Calculated properties

When a Ga atom (bonded to 4 O; 2.69 Å from the defect) at interstitial H (charge +1; as a hydroxyl; nearest metals Ga at 2.3 Å, Ga at 2.6 Å, Ga at 2.7 Å, Ga at 3.1 Å and Ga at 3.3 Å) in Ga-Zn-O in the amorphous phase (Ga:Zn at. ratio 2:1) is calculated with HSE06 on r2SCAN geometries (remark: such values missed their lab check; a learned potential made the glass; includes a lasting rearrangement of the glass), the NQCC C_Q for Ga-71 is -13.1 MHz.
We ran r2SCAN+rVV10//rev-vdW-DF2 on conversion of surface-bound cyclo[CCHCHCHCH] to cyclo[CCCHCHCH] by O adatoms, with OH* as co-product, on Ir(100) (remark: not checked against measurements) and found that its reaction energy with each species adsorbed separately is -0.19 eV.
When trinickel silicide (Ni3Si) (space group #221) (L12, pulled along [111], free to relax laterally and in shear) is calculated with r2SCAN (remark: past the first instability in r2SCAN), the elastic strain energy per atom under a tensile strain of 25% is 393.7 meV/atom and the elastic strain energy per atom under a tensile strain of 27.5% is 444.3 meV/atom.
When interstitial O near the a-La2O3/a-SiO2 interface (5.3 Å deep in the a-La2O3 layer measured from interface 1, with bonds to 3 La and 1 O when charged +2, and to 4 La when charged -2) is calculated with HSE06 (remark: one site in one model; includes a wider rearrangement of the stack; the defect moves or rebonds away from this site; this method missed its lab check; includes rebonding), the total mass-weighted displacement, 0/-2 is 24.4 amu^½ Å.
When diffusion of F along a Σ9 (221)[1-10] symmetrical tilt grain boundary in body-centred cubic W is calculated with r2SCAN (remark: this method missed its lab check; may depend on the cell's width), the E(F_W + V_W pair) − E(most stable F state there) is 0.55 eV and the E(F_i) − E(most stable F state there) is 0.26 eV.
We ran LC-ωPBE-D3(BJ)/SMD//B3LYP-D4 on the Si–H bond-breaking reaction of SiH(SiH3)(OH)–H, a cluster model for Si, with F⁻(aq) (3 additional explicit water molecules, 1 M etchant, associative mechanism) (remark: this method missed its lab check) and found that its Gibbs energy of activation at 25 °C taken as the largest increase from the reactants or any preceding minimum is 92.0 kJ/mol and its log10(k_Eyring/s⁻¹) per bond at 25 °C with 1 mol/L etchant is -3.3.
We ran r2SCAN on titanium monoaluminide (TiAl) (space group #123) (L1₀, uniaxial tension along [110], other stresses relaxed) (remark: past the first instability in r2SCAN) and found that its minimum Ti–Ti distance at maximum stress among atoms that are neighbors in the unstrained crystal is 2.78 Å, its max. Ti-Ti interatomic distance at max. stress (zero-strain neighbor list) is 3.20 Å, its minimum Al–Al distance at maximum stress among atoms that are neighbors in the unstrained crystal is 2.78 Å, its max. Al-Al interatomic distance at max. stress (zero-strain neighbor list) is 3.20 Å, its d_min(Ti–Al) at peak stress (neighbor pairs of the unstrained lattice) is 2.83 Å and its maximum Ti–Al bond length at peak stress (bonds as defined in the unstrained crystal) is 2.83 Å.
When the band of the symmetric Si-C stretch of CH3 bonded to Si (mixed with the symmetric Si-O stretch of O bonded to two Si; one mode per cell) at the reacting site before the step O-SiMe3* + WF6 → O-WF5* + SiMe3F (earlier: SiMe3(NMe2) binds at O-H and loses NMe2 as HNMe2) on (101) surface of α-cristobalite SiO2 with 4.9 Q³ silanols/nm² (cell area 1.6 nm²) is calculated with r2SCAN+rVV10 (remark: less sure, as it couples to atoms that were held), the band composition (share of the assigned motion) is 72 %.